formula  space group  case  theory  result
silicon (Si)  Fd-3m  O substituting for Si at an undissociated screw dislocation, Burgers vector 1/2⟨110⟩, line along ⟨110⟩, core structure: glide set, reconstructed with a double period, one defect per 15.4 Å of line  r²SCAN  d<sub>NN</sub>(O), bulk, q = 0 1.69 angstrom; net charge on the oxygen atom from Löwdin population analysis, for the bulk defect with total charge 0 -0.78 e; relaxation volume Ω<sub>rel</sub> in the bulk for charge state 0 -13.0 Å3
gallium antimonide (GaSb)  F-43m  oxygen interstitial at the Ga-core 30-degree Shockley partial, Burgers vector 1/6⟨112⟩, line along ⟨110⟩, glide plane (111), core structure: glide set, with its core atoms paired along the line, one defect per 17.3 Å of line  r²SCAN  d<sub>NN</sub>(O) at the dislocation core, q = 0 1.79 angstrom; Loewdin partial charge of the oxygen atom at the dislocation core, for overall defect charge 0 -0.78 e; lowest-energy site to core center distance (q = 0) 0.2 angstrom; ΔV/V (Voronoi) of its most favorable site in the clean core (q = 0) 1.8 %